Simulation summary

With DFT-r2SCAN, we obtain for SiO2 (space group P3121) (α-quartz structure, in biaxial tension in (10-10), equal strains in the plane, free along its normal) a mean in-plane true stress (at 14% biaxial strain) of 23.2 GPa, a mean in-plane true stress (at 16% biaxial strain) of 26.8 GPa, a mean in-plane true stress (at 18% biaxial strain) of 30.0 GPa, a mean in-plane true stress (at 20% biaxial strain) of 32.8 GPa, a mean in-plane true stress (at 22% biaxial strain) of 35.4 GPa and a mean in-plane true stress (at 22.5% biaxial strain) of 35.5 GPa.
With r²SCAN with a full core hole, we obtain for an O atom (neighbours Ga at 1.82 Å (which has 4 O), Zn at 2.01 Å (4 O), Zn at 2.01 Å (4 O), Zn at 2.09 Å (4 O)) in amorphous InGaZnO4 of low density (5.24 g/cm³) (defect-free, quenched sample 4, 1 eV broadening, energy scale calibrated to ZnO's measured peak) (remark: not checked against measurements; a learned potential made the glass) a peak cross-section of the O K-edge absorption (the only peak) of 1.39 Mb.
Calculations on Zn on Si's site in diamond cubic Si (space group Fd-3m) (charge -1, spin 1/2, about Cs symmetry, nucleus: Zn with 4 Si at 2.35 to 2.50 Å, part of the defect, 2.5 Å from the atom with the most spin) with DD-PBE0 on HSE06 geometries (remark: the isotropic part lacks core polarization) yield an isotropic ⁶⁷Zn hyperfine coupling a of -9.72 MHz and an axial ⁶⁷Zn hyperfine coupling b (A∥ = a + 2b) of 9.39 MHz.
With DFT-HSE06, we obtain for an O vacancy with added 2 H near the interface of amorphous HfO2 on amorphous InGaZn4O7 (0.9 Å into the amorphous InGaZn4O7 from interface 2) (remark: one site in one model; a metastable level; the glass itself may hold the carrier; a nearby site is lower; a lower state of another sort isn't counted; this method missed its lab check) a transition level above valence band of amorphous InGaZn4O7 (+1/0) of 2.36 eV.
With ωB97M(2)//PBE0-D3(BJ), we obtain for the gas-phase reaction Y(NHMe)3 → YH(NHMe)2 + HN=CH2 (remark: not checked against measurements) a reaction enthalpy at 298 K of 202.7 kJ/mol.
Calculations on one H2 molecule in low-k organosilicate glass (SiCOH) with a 2:3 CH3:Si ratio (Si₂₇C₁₈O₄₅H₅₄ supercell) (energetically preferred site in one glass model, centered 3.07 Å from the nearest atom of the unperturbed network, closest approach H–O at 2.88 Å) with PBE0-D3(BJ) on r²SCAN+rVV10 geometries (remark: not checked against measurements; the glass is a bond-switching model) yield a solution energy (from the free gas, negative if bound) of -0.13 eV.
With RPBE//rev-vdW-DF2, we obtain for the decomposition of chemisorbed or physisorbed Al(C₂H₅)F₂ to surface-bound Al(C₂H₅)F and F on Al/Ir-terminated IrAl(110) (remark: this method puts whole depositions too far uphill) a reaction energy (each species adsorbed separately) of 0.61 eV.
Calculations on SiH₃Cl on O-precovered Ir(111) (quarter monolayer, fcc hollows, 2×2 periodicity) (molecular adsorption, coverage 0.98 nm⁻²) with rev-vdW-DF2 (remark: at best metastable, as a reacted form is lower in r2SCAN+rVV10) yield a shortest bond from adsorbate Cl to surface Ir of 2.58 Å.
With PBE0-D3(BJ)//ωB97X-D3(BJ), we obtain for gaseous BH(NH3) (name: amminehydridoboron) (remark: not checked against measurements; the ion is at best metastable) an anion vertical detachment energy (the anion is in loosely held pieces) of 0.68 eV.
With PBE0-D3(BJ)//ωB97X-D3(BJ), we obtain for gaseous NiCl2(py) (name: dichloro(pyridine)nickel) (remark: not checked against measurements) a vertical ionization energy of 9.50 eV, a vertical electron affinity of 1.80 eV, an adiabatic electron affinity of 1.88 eV and an anion vertical detachment energy of 2.02 eV.
Calculations on the reaction [C7H5O]* + Ru(EtCp)2 → EtCp* + [C7H5O]Ru(EtCp)* (Ru(EtCp)2 = bis(ethylcyclopentadienyl)ruthenium) at a full inhibitor layer of benzaldehyde (bound by benzaldehyde → C7H5O* + ½ H2; 2.5 per nm²), less one molecule per cell, on bare Ru(0001) (1.57 nm² cell) with r²SCAN+rVV10 yield a Bader charge of the reacting O atom at the transition state of -1.20 e.
With transition-state theory on r²SCAN+rVV10, we obtain for bis(cyclopentadienyl)ruthenium adsorbed on clean C54-TiSi₂(001) surface (A = 1.57 nm², P = 10 Pa) (remark: not checked against measurements; includes a rearrangement of the surface; the adsorbed molecule has a nearly broken bond; the slab has a lower form) a log10 of the equilibrium fractional coverage by the intact molecule, ignoring reactions (250 °C) of 0.0.
With DFT-r2SCAN, we obtain for cobalt in an interstitial position in monoclinic HfO₂ (spin state with total moment 1 μB for defect charge -2 and 0 μB for defect charge -3) (remark: one charge is never the lowest (negative U); may be a broken-symmetry spin state; the host also self-traps holes; such energies were too low in their lab check) a vertical emission energy if radiative (hole capture at charge -3) of 3.39 eV.
With r²SCAN+rVV10//rev-vdW-DF2, we obtain for the reaction Mo(NH3)F5* → MoF5* + NH3* on Mo/N-terminated β-Mo2N(001) (remark: the same calculation in rev-vdW-DF2 missed its lab check; may include the slab's own magnetism; the top lies below the separated reactants or products) an activation barrier from the adsorbed reactant of -0.26 eV.
Calculations on dissolved Ti in NiAl (space group Pm-3m) (rich limits set by the pure elements or spontaneous vacancies, ignoring other compounds) with DFT-r2SCAN (remark: this method missed its lab check; this route is in doubt) yield an equilibrium activation energy of diffusion by Ni vacancies, from its most stable site (Ni-rich) of 6.58 eV, an equilibrium activation energy of diffusion by Al vacancies, from its most stable site (Ni-rich) of 2.90 eV, an equilibrium activation energy of diffusion by Ni vacancies, from its most stable site (Al-rich) of 3.41 eV and an equilibrium activation energy of diffusion by Al vacancies, from its most stable site (Al-rich) of 3.96 eV.
Calculations on an O atom (bonded to 2 In and 1 Zn; 3.25 Å from the defect) at an O vacancy (charge 0; the missing O was bonded to 2 In and 1 Zn; nearest metals In at 1.7 Å, Zn at 2.0 Å, In at 2.2 Å, In at 3.1 Å and Zn at 3.8 Å) in amorphous oxide of In and Zn in the atomic ratio 1:1 with DFT-r2SCAN (remark: not checked against measurements; a learned potential made the glass; with the core hole its sign may differ) yield an initial-state O 1s binding-energy shift (relative to its element's mean in the defect-free film) of -0.06 eV and an initial-state O 1s binding-energy shift (relative to the same atom without the defect) of -0.20 eV.